ScPd2AgGa2 (P-3m1), Pd_Ag^0 center, pure-element reservoirs, 36-atom supercell by r2SCAN+SOC → formation energy E_f -1.10 eV
V6MnIn (Pm-3), neutral In vacancy, 32-atom cell, from the pure elements by MS-PBEl (remark: doubtful: it includes the strain energy of another functional's geometry) → formation energy E_f 2.86 eV
Zr2TiPd2Ni2As4 (P1), Ni_Zr^0 center (11-fold site), pure-element reservoirs, 33-atom supercell by DFT (PBEsol) → formation energy E_f 3.28 eV
Ba2PtInO6 (Fm-3m), V_O^0 center, pure-element reservoirs, 30-atom supercell by DFT (r2SCAN) → formation energy E_f 2.34 eV
Mo2CrMn3 (R-3m), Mn_Mo^0 center, pure-element reservoirs, 24-atom supercell by SevenNet-0 (machine-learned potential) → formation energy E_f 0.04 eV
Y2ScGa6 (P-31m), Ga_Sc^0 center, pure-element reservoirs, 54-atom supercell by PET-OMat-S (machine-learned potential) → formation energy E_f 2.60 eV
BaRh6Ge4 (P-6m2), Ba_Rh^0 center (5-fold site), pure-element reservoirs, 33-atom supercell by DFT (PBEsol) → formation energy E_f 4.33 eV
CaLaCo4 (F-43m), Co_Ca^0 center, pure-element reservoirs, 24-atom supercell by DFT (PBEsol) → formation energy E_f 0.91 eV
MgCdTe2 (C2/m), Cd_Te^0 center (next to 2 Cd and 4 Mg), pure-element reservoirs, 48-atom supercell by DFT (r2SCAN) → formation energy E_f 1.67 eV
Au5Cu7 (C2/m), neutral O interstitial, 36-atom cell, Au-rich by DFT (r2SCAN) → formation energy E_f -0.31 eV
PtPd14Bi (Amm2), V_Pd^0 center (site 5 of 7), pure-element reservoirs, 32-atom supercell by vdW-DF-C09 (remark: doubtful: it includes the strain energy of another functional's geometry) → formation energy E_f 1.82 eV
In3Ga3As4Sb2 (Pmm2), neutral Sb-on-Ga antisite (site 1 of 3), 24-atom cell, from the pure elements by N12 (remark: doubtful: it includes the strain energy of another functional's geometry) → formation energy E_f 1.58 eV
Y2Pd4Ga3Ge (P-4m2), neutral Pd vacancy (site 2 of 3), 30-atom cell, from the pure elements by DFT (PBEsol) → formation energy E_f 1.80 eV
In2TeSe (R-3m), V_Te^0 center, pure-element reservoirs, 28-atom supercell by hybrid DFT (HSE06) (remark: doubtful: it includes the strain energy of another functional's geometry) → formation energy E_f 0.94 eV
MnCo5Al4 (P4/mmm), V_Al^0 center (site 1 of 2), pure-element reservoirs, 40-atom supercell by DFT (PBEsol) → formation energy E_f 3.52 eV
Sn2GeSi (Pm), Ge_Si^0 center (next to 1 Ge and 3 Sn), pure-element reservoirs, 24-atom supercell by hybrid DFT (HSE06) (remark: doubtful: it includes the strain energy of another functional's geometry) → formation energy E_f -0.21 eV